First-principles data

ZrSi7C8 [Pm] | GFN1-xTB (tight binding) | harmonic mean of the directional hole effective masses 4.085 mₑ
CdSe2Zn [P3m1] | r2SCAN+D3(BJ) (remark: doubtful: it includes the strain energy of another functional's geometry) | E − E(Pmc21) 19.04 meV per atom
NbS2TaTe2 [P-6m2], (0001) biaxial strain, ε = +1.5% | PBE+D3(BJ) | electronic DOS in a window of about ±0.2 eV centered on the Fermi energy 0.849 states/eV per atom | energy difference ΔE with respect to the unstrained lattice 4.821 meV per atom | average in-plane normal stress (+ tensile, − compressive) 2.650 GPa
C2GeTi3 MAX phase, (0001) biaxial strain, ε = -1.5% | GGA-PBEsol (remark: without LO-TO splitting) | ω_max(Γ) 695 cm^-1 [measured: unstrained C2GeTi3 (P63/mmc): highest zone-centre phonon 664 cm⁻¹ (highest Raman-active mode, A1g, Raman spectroscopy)]
Bi4BrO4P [C2/m] | PBE+D3 | ΔH_f -0.77 eV/atom
O4SiSn [Cmmm], ε = +1.6% along [100], all other strain components zero | GGA-PBEsol | mean distance to the closest neighbouring atom 1.855 Å | distance from silicon to the closest atom in its first coordination shell 1.789 Å | longest center-to-vertex distance in the Si coordination polyhedron 1.865 Å
AlBNP [P-6m2], (0001) biaxial strain, ε = +1% | PBE+D3(BJ) | cell volume per atom 14.3 Å³/atom
AlBP2 [P3m1] | PET-MAD-S 1.6 (machine-learned potential) | lowest optical phonon frequency at Γ (imaginary shown as negative) 141.0 cm^-1
tungsten hexachloride (WCl6) [Im-3m], (001) biaxial strain, ε = -0.5% | LDA | computed minimum vertical band gap 1.962 eV
barium aluminum tantalate (Ba2AlTaO6) [Fm-3m] | LDA | computed E_g 3.53 eV
C8Si7Ta [P3m1] | PET-OMat-S (machine-learned potential) | polycrystalline shear modulus in the Voigt-Reuss-Hill approximation 128.4 GPa | isotropic Young's modulus in the Voigt–Reuss–Hill (VRH) scheme 318.5 GPa | elastic stiffness coefficient c11 429.6 GPa | elastic stiffness coefficient c12 91.80 GPa | elastic stiffness coefficient c13 81.88 GPa | elastic stiffness coefficient c33 470.4 GPa
zinc tetraphosphide (ZnP4) [P41212], ε = +2.4% along [100], all other strain components zero | PBE0@PBE | computed E_g 2.05 eV